Simulation summary

Within AM05, Nb6PdTa (I4/mmm) is found to have a density of states within about 0.2 eV of the Fermi energy of 0.809 states/eV per atom.